third intermediate in the aqueous oxidation of the Al-As bond of AlCl2(H2O)-AsH2 (a cluster model of AlAs) by H2O2, 3 further explicit waters, etchant at 1 mol/L, multistep oxidation; at this point: with the bond whole and a new group other than water on the metal by B3LYP-D4/C-PCM => length of the Al–As bond to the leaving group 2.763 angstrom